Computed values

According to DFT (LDA), a sheet of VSnS2Se2 in Pm (1 layer) (remark: doubtful) has a work function φ of 5.69 eV.

According to PET-OMat-S (machine-learned potential), PdNiGe in Pmn21 has a compression modulus of 125 GPa.

According to PET-OMAD-S (machine-learned potential), monoclinic Au4Cu in C2/m has a mean atomic volume of 15.9 A^3/atom.

According to EAM (force field), monoclinic PtPd (1 0 0) in C2/m (thickness t = 13.7 Å) has a surface energy γ of 1.88 J m-2.

According to DFT (LDA), O_i^0 in schiavinatoite (BNbO4) (periodic cell with 36 atoms) has a calculated largest gap near EF of 2.540 eV and a calculated electronic gap between occupied and empty levels of 2.540 eV.

According to MACE-MPA-0 (machine-learned potential), monoclinic Si5C3Sn2 in Cm has an E_form of 0.17 eV per atom.

According to DFT-r2SCAN, monoclinic Sc3In2GaN6 in C2/m has a mean atomic volume of 11.5 A^3/atom.

At the DFT-r2SCAN level, rhombohedral Lu2Zn17 in R-3m shows an electronic DOS in a window of about ±0.4 eV centered on the Fermi energy of 0.211 states/eV per atom.

According to DFT-r2SCAN, rhombohedral Ca2PI in R-3m has a calculated largest gap near EF of 1.984 eV and a calculated electronic gap between occupied and empty levels of 1.984 eV.

At the DFT-PBEsol level, rhombohedral NaLiTaNbO6 in R3 shows a ⟨ε∞⟩ of 5.294, a direction-averaged n(0) of 2.301 and a ne − no of -0.019.

At the DFT-PBE level, trigonal TaNbW2C4 in P3m1 shows an electronic DOS in a window of about ±0.4 eV centered on the Fermi energy of 0.352 states/eV per atom.

According to PET-OMAD-S (machine-learned potential), t-lanthanum orthoniobate (0 0 1) (thickness t = 11.5 Å) has a surface energy γ of 0.36 J m-2.

At the optB86b-vdW level, Bi substituting for Sn in SnCSi6 in R3m (1 in 4) (remark: doubtful: it includes the strain energy of another functional's geometry) shows a substitution energy E_sub of 0.94 eV.

According to DFT-r2SCAN, the (001) surface of ZrTiSi4 in C2/m (14.4 Å film) has a surface energy γ of 1.54 J m-2.

At the DFT-PBEsol level, tetragonal TiAu4 (1 1 0) in I4/m (thickness t = 13.7 Å) shows an electronic DOS in a window of about ±0.2 eV centered on the Fermi energy of 0.540 states/eV per atom.

At the DFT-PBEsol level, Al_Ni^0 in trigonal NiCuAl in P3m1 (periodic cell with 27 atoms) (remark: doubtful: the average over energy may be far from the value at the Fermi level itself, and can even change the other way) shows an electronic DOS in a window of about ±0.4 eV centered on the Fermi energy of 0.529 states/eV per atom.